1. oxygen vacancy near the interface between amorphous Al2O3 and SnO(001), z = 4.9 Å into a-Al2O3 (z = 0 at interface 2), bonding neighbors: 3 Al: HISS (remark: one site in one model; one charge is only metastable; the same calculation in HSE06 missed its lab check) thermodynamic charge transition level ε(+1/0) referenced to the SnO valence band maximum -0.12 eV